Simulation summary

SrCuSn<sub>3</sub> [I4mm, tetragonal] by DFT (r2SCAN) → R at λ = 450 nm 62 %, R at λ = 550 nm 59 %, R at λ = 633 nm 59 %, R at λ = 650 nm 59 %
Ni<sub>3</sub>CuAl<sub>4</sub> [P4/mmm, tetragonal] by DFT (r2SCAN) → R at λ = 450 nm 54 %, R at λ = 550 nm 53 %, R at λ = 633 nm 41 %, R at λ = 650 nm 38 %
InSb<sub>3</sub> [Cmcm, orthorhombic] by r2SCAN+rVV10 → R at λ = 450 nm 74 %, R at λ = 550 nm 70 %, R at λ = 633 nm 73 %, R at λ = 650 nm 73 %
SrIr<sub>3</sub>Si<sub>2</sub> [P6/mmm, hexagonal] by DFT (r2SCAN) → R at λ = 450 nm 60 %, R at λ = 550 nm 58 %, R at λ = 633 nm 61 %, R at λ = 650 nm 63 %